Computed values

[r2SCAN on r2SCAN+rVV10 geometries] hydroxylated monoclinic HfO2(-111) slab carrying 2.3 terminal OH groups, 2.3 bridging OH groups and 2.3 H2O molecules per square nanometer of surface, Hf atom (bonded to 4 N, and to O of the surface) of intact adsorbed Hf(NEtMe)4, coverage 0.76 × 10¹⁴ cm⁻² (remark: at best metastable, as a reacted form is lower; a bond of the surface opens): ground-state QTAIM charge of Hf = 2.39 e, q_Bader(Hf) with the core hole (hole charge included) = 2.38 e, screening electrons gained by the adsorbate with the core hole (Bader count, which overstates charge transfer) = 0.15